First-principles data

Crystal, Case, Functional, Remark, Gibbs free energy of the first intermediate (adduct) relative to the separated reactants at 25 °C [kJ mol⁻¹], "ΔG of TS2 vs. separated reactants (Si–O formation, 25 °C) [kJ mol⁻¹]", Free energy of intermediate 2 (an adduct) with respect to the isolated reactants at 25 °C [kJ mol⁻¹], "Gibbs energy of the third transition state relative to the separated reactants (Si-Si breaks and H transfer, 25 °C) [kJ/mol]", ΔG of the product complex vs. separated reactants (25 °C) [kJ mol⁻¹]
aqueous cleavage of the Si-Si bond of SiF3-SiH2CH3 (a cluster model of carbon-doped silicon) by F⁻, "microsolvated by 3 extra waters, 1 mol/L etchant, associative route", ωB97M-V/C-PCM//B3LYP-D4, this method missed its lab check, -19.1, 0.3, -1.0, 75.1, -140.3